Computed values

Formula, Symmetry, System, Method, Remark, Result, experiment
Ag2Cs3Cl3Br2, I4/mmm, "(1 0 0) facet, t_film = 5.1 Å", BEEF-vdW, -, calculated min. direct gap 2.870 eV, -
CaSiO3, Cmcm, -, mBEEF, doubtful: it includes the strain energy of another functional's geometry, formation enthalpy -2.94 eV atom⁻¹, CaSiO3 (pseudo-wollastonite): formation enthalpy -377.4 kcal/mol
BiCo2Nb6Sb, Pm, -, r²SCAN, -, S-wave velocity of the polycrystalline material 2.594 km s⁻¹; elastic-constant Debye temperature TD 328.7 K, -
TiMn2O6, P-31m, -, PBEsol+U, not the ground state; doubtful, me* 0.98 m_0, -
La2Ag3Cu2, C2/m, "neutral La vacancy, 28-atom cell, from the pure elements", N12, doubtful: it includes the strain energy of another functional's geometry, formation energy 2.76 eV, -
Sc7HfAs4, I-42m, -, GGA-PBEsol, -, optical reflectivity at a wavelength of 589 nm 40.66 %; real part of the complex refractive index at 589 nm 3.037; imaginary refractive index (589 nm) 2.044; real part of the complex refractive index at 193 nm 1.602; imaginary refractive index (193 nm) 2.332, -
TiHfGe2Se8, I-4, -, PET-MAD-S 1.6 (machine-learned potential), -, bulk modulus B 82 GPa, -
PbAt2, R-3m, "free-standing 2D crystal, 1 monolayer", HLE17, -, electron affinity χ 4.50 eV, -
CoMn2Sb, F-43m, "(1 1 0) facet, t_film = 4.2 Å", r²SCAN, -, work function 4.16 eV, -
Y4PdAg2Ga, R-3m, "(10-10) surface, 7.2 Å film", HISS, -, density of states within about 0.2 eV of the Fermi energy 0.499 states/eV per atom, -
SnTiSSe3, -, "neutral vacancy on the Se sublattice (VSe) (site 5 of 6) in a sheet, relative to the pure elements, supercell of 36 atoms", LDA, doubtful: it includes the strain energy of another functional's geometry, formation energy 0.35 eV, -
TiVGe, P4/nmm, "(001) surface, 14.0 Å film", PET-OMat-S (machine-learned potential), -, surface energy per unit area 1.69 J m⁻², -